Computed values

crystal	case	functional	remark	molecular adsorption energy (negative if bound) [eV]
bare tungsten(110)	(cyclopentadienyl)tris(dimethylamido)hafnium adsorbed on a full inhibitor layer of N,N-dimethylaniline (bound by PhNMe2 → C8H10N* + ½ H2; 2.0 per nm²), 1.48 nm² cell	optB88-vdW//r2SCAN+rVV10	not checked against measurements	-1.10
amorphous SiO2 with 4.1 OH per nm²	hexamethyldisilazane adsorbed, 1.45 nm² cell	HSE06-D3(BJ)//r2SCAN+rVV10	not checked against measurements; one patch of a glass that a learned potential made; the reference surface relaxed to a lower form; the slab has a lower form	-1.26
bare Cu(111)	trihydrido(trimethylamine)aluminium adsorbed, 0.88 nm² cell	RPBE//r2SCAN+rVV10	not checked against measurements	-0.43
bare ruthenium(0001)	butanethiol adsorbed, 1.01 nm² cell	r2SCAN+rVV10	-	-2.08
amorphous Si3N4 with 4.3 NH2 and 4.3 NH per nm²	MoCl5 adsorbed on a full inhibitor layer of butylamine (bound by BuNH2 → C4H11N*; 1.7 per nm²), less one molecule per cell,, 1.16 nm² cell	HSE06-D3(BJ)//r2SCAN+rVV10	not checked against measurements; a better pose may have been missed; one patch of a glass that a learned potential made; the slab has a lower form	-1.89
bare Mo(110)	Mo(C6H6)2 adsorbed, 1.12 nm² cell	optB88-vdW//r2SCAN+rVV10	not checked against measurements; a structure isn't fully relaxed; crowded by its periodic images; the adsorbed molecule has a nearly broken bond	-3.71
clean TiN(100) surface	phenylphosphonic acid adsorbed, 1.16 nm² cell	optB88-vdW//r2SCAN+rVV10	not checked against measurements	-1.86
amorphous HfO₂ with 6.7×10¹⁴ OH/cm²	HfCl4 adsorbed on a full inhibitor layer of butylamine (bound by BuNH2 + OH* → C4H10N* + H2O; 4.2 per nm²), 1.19 nm² cell	ωB97M-V//r2SCAN+rVV10	not checked against measurements; it binds more strongly between the inhibitors; one patch of a glass that a learned potential made	-0.99
amorphous Al₂O₃ with 7.2×10¹⁴ OH/cm²	dicarbonyl(methylcyclopentadienyl)(nitrosyl)molybdenum adsorbed on a full inhibitor layer of bis(dimethylamino)dimethylsilane (bound by SiMe2(NMe2)2 + H* → SiC4H12N* + C2H7N; 1.8 per nm²), less one molecule per cell,, 1.11 nm² cell	optB88-vdW//r2SCAN+rVV10	not checked against measurements; one patch of a glass that a learned potential made; the slab has a lower form	-1.21
clean C54-TiSi₂(001) surface	bis(cyclopentadienyl)ruthenium adsorbed, 1.57 nm² cell	optB88-vdW//r2SCAN+rVV10	not checked against measurements; includes a rearrangement of the surface; the adsorbed molecule has a nearly broken bond; the slab has a lower form	-2.21